Within DFT-PBEsol, rock-salt ScSe (space group Fm-3m) (r2SCAN structure) (remark: the lattice has imaginary phonons at 295 K in one or more functionals) is found to have an average Fermi velocity of 6.82 ×10⁵ m/s. Within LAK, La3AlC (space group Pm-3m) (r2SCAN structure) is found to have an average Fermi velocity of 2.93 ×10⁵ m/s.